{"compound": "HfNb5C3N3", "space_group": "P3m1, no. 156", "system": "neutral vacancy on the C sublattice (site 3 of 3), 48-atom cell, μ_i = μ_i(pure element)", "method": "DFT (PBEsol)", "energy of formation [eV]": 1.06}
{"compound": "tin ditelluride", "space_group": "Pa-3, no. 205", "system": "I-on-Te substitution, 1-in-16 replacement", "method": "HSE06 hybrid DFT", "remark": "doubtful: the average over energy may be far from the value at the Fermi level itself, and can even change the other way", "near-Fermi-level density of states (DOS, window half-width ≈ 0.4 eV) [states/eV per atom]": 0.206}
{"compound": "AuSnInSe3(010) surface", "space_group": "Cmcm, no. 63", "system": "13.9 Å thick", "method": "r²SCAN+D3(BJ)-ATM", "surface formation energy [J/m2]": 0.35}
{"compound": "Pt5Sn", "space_group": "C2/m, no. 12", "method": "HSE06 hybrid DFT", "remark": "doubtful: it includes the strain energy of another functional's geometry", "enthalpy of formation [eV atom⁻¹]": -0.33}
{"compound": "NaLiZnTe2(11-20) surface", "space_group": "P3m1, no. 156", "system": "6.6 Å thick", "method": "PET-MAD-S 1.6 (machine-learned potential)", "surface formation energy [J/m2]": 0.34}
{"compound": "L12 Ni3Ge", "system": "Be-on-Ge substitution, 1-in-8 replacement", "method": "PET-OMat-S (machine-learned potential)", "ΔE_sub [eV]": 0.53}
{"compound": "V3Co7", "space_group": "C2/m", "system": "Ta substituting for V (next to 12 Co), 1 in 9", "method": "r2SCAN meta-GGA", "near-Fermi-level density of states (DOS, window half-width ≈ 0.4 eV) [states/eV per atom]": 0.879}
{"compound": "fcc iridium(311) surface", "space_group": "Fm-3m, no. 225", "system": "10.4 Å thick", "method": "r2SCAN meta-GGA", "vacuum work function [eV]": 5.33, "measured": "Ir (Fm-3m): work function = 5.46 eV"}
{"compound": "Cs2MgCdP2", "space_group": "P-4m2", "system": "neutral P vacancy, 24-atom cell", "method": "DFT (PBEsol)", "remark": "doubtful", "net spin magnetization integrated over the cell [μ_B]": 0.473, "largest on-site spin moment [μ_B]": 0.047}
{"compound": "TaNb15", "space_group": "Cmmm, no. 65", "system": "neutral vacancy on the Nb sublattice (site 3 of 7), cell size N_atoms = 32", "method": "r²SCAN+rVV10", "near-Fermi-level density of states (DOS, window half-width ≈ 0.4 eV) [states/eV per atom]": 1.306}
{"compound": "Hf2Se3Te", "space_group": "P3m1, no. 156", "method": "r2SCAN meta-GGA", "near-Fermi-level density of states (DOS, window half-width ≈ 0.4 eV) [states/eV per atom]": 0.165}
{"compound": "B19 TiAu martensite", "method": "PBEsol+DMFT", "long-time d-shell moment in the paramagnet (maximum over sites) [μ_B]": 0.584, "largest instantaneous d-electron local moment [μ_B]": 1.746}